Calculations on the band of the umbrella of CH3 bonded to O (3 modes per cell) at the reacting site after the step O-H* + Si(nPr)(OMe)3 → O-Si(OMe)3* + C3H8 on amorphous SiO2 with 4.1 OH per nm² (1.5 nm² cell) with r2SCAN+rVV10 (remark: such values missed their lab check in r2SCAN+rVV10; one small patch, and a learned potential made the glass; the product may have lower forms) yield a harmonic wavenumber of the band's lowest mode of 1469 cm-1 and a harmonic wavenumber of the band's highest mode of 1474 cm-1.